Simulation summary

formula & space group & system & theory & remark & result \\
\hline
Ti2Nb3VN6 & Cm & (001) in-plane biaxial strain of -1% & PET-OMat-S (machine-learned potential) & - & energy relative to the unstrained cell 3.496 meV/atom; mean in-plane stress, positive in tension -5.594 GPa \\
Sr2TiNbO6 & P4/mmm & +3% biaxial (001) strain at constant perpendicular cell length & PET-OMat-S (machine-learned potential) & - & energy relative to the unstrained cell 27.47 meV/atom; mean in-plane stress, positive in tension 10.40 GPa \\
GaAlO3 & R3c & (10-10) in-plane biaxial strain of -0.75% & PET-OMAD-S (machine-learned potential) & - & energy relative to the unstrained cell 1.309 meV/atom; mean in-plane stress, positive in tension -3.150 GPa \\
α-Cr2O3 & - & +3.6% shear deformation between [11-20] and [1-100] & rigid-ion Morse (force field) & - & energy relative to the unstrained cell 4.456 meV/atom; shear stress 4.045 GPa \\
alpha-Ge3N4 & - & (0001) in-plane biaxial strain of -0.5% & DFT-LDA & - & energy relative to the unstrained cell 0.638 meV/atom; mean in-plane stress, positive in tension -1.840 GPa \\
CuPt-ordered Ga0.5Al0.5As & - & uniaxially strained by +3% along [0001], zero transverse strain & GFN1-xTB (tight binding) & - & energy relative to the unstrained cell 6.768 meV/atom; uniaxial stress, positive in tension 3.050 GPa \\
ordered W0.5Mo0.5STe & P3m1 & +4.5% shear deformation between [1-100] and [0001] & PBE+D3(BJ) & - & energy relative to the unstrained cell 3.279 meV/atom; shear stress 1.145 GPa \\
Y2CdP2Br2 & R3m & (0001) in-plane biaxial strain of +1.5% & GGA-PBE & - & energy relative to the unstrained cell 3.167 meV/atom; mean in-plane stress, positive in tension 1.171 GPa \\
ordered SnS0.25Se0.375Te0.375 & Pmm2 & +2% biaxial (010) strain at constant perpendicular cell length & SevenNet-0 (machine-learned potential) & - & energy relative to the unstrained cell 5.080 meV/atom; mean in-plane stress, positive in tension 1.289 GPa \\
TiNb2TaO8 & Pm & -1.6% biaxial strain in the (010) plane & SevenNet-l3i5 (machine-learned potential) & - & energy relative to the unstrained cell 5.514 meV/atom; mean in-plane stress, positive in tension -4.575 GPa \\
stishovite (SiO2) & P42/mnm & +1.5% uniaxial strain along [100] & BKS (force field) & - & energy relative to the unstrained cell 2.729 meV/atom; uniaxial stress, positive in tension 7.639 GPa \\
AlBAsSb & R3m & (0001) in-plane biaxial strain of +1.5% & PET-OMat-S (machine-learned potential) & doubtful: it relaxed to a cell whose proportions differ from the given one's by over 8% & energy relative to the unstrained cell 0.683 meV/atom; mean in-plane stress, positive in tension 0.278 GPa \\